At the PBE+D3(BJ) level, ordered InSe<sub>0.5</sub>S<sub>0.5</sub> (P-3m1, trigonal) shows a bulk modulus of 28 GPa.

At the LDA level, ScZnInO4 (R3m) shows a bulk modulus of 169 GPa.

As measured, Sn (I41/amd) has a bulk modulus of 53 GPa. At the r²SCAN+rVV10 level, tin (Pm-3m, cubic) shows a bulk modulus of 57 GPa.

At the MACE-MPA-0 (machine-learned potential) level, ordered InP<sub>0.5</sub>As<sub>0.5</sub> (P-4m2, tetragonal) shows a bulk modulus of 61 GPa.

Experiment gives HgTe (F-43m) a bulk modulus of 45.5 GPa. According to PBE, rocksalt mercury telluride (Fm-3m, cubic) (started as R-3m) has a bulk modulus of 47 GPa.

According to r2SCAN, ordered Si<sub>0.5</sub>Sn<sub>0.5</sub> (P6<sub>3</sub>mc, hexagonal) has a bulk modulus of 64 GPa.

According to PET-OMAD-S (machine-learned potential), ordered AlSb<sub>0.75</sub>As<sub>0.25</sub> (P-43m, cubic) has a bulk modulus of 55 GPa.

According to PET-MAD-S 1.6 (machine-learned potential), Cu2SnWO6 (R-3) has a bulk modulus of 200 GPa.